r2SCAN on an unrelaxed geometry taken from a crystal predicts that gaseous Ni(C12H15N2Si)2 (C12H15N2Si has SMILES C[Si](C)(C)[N-]c1cccc2cccnc12) (from the crystal with space group C2/c, 4 formula units per primitive cell) has an energy of the S = 0 state relative to the S = 1 state of 110 kJ/mol.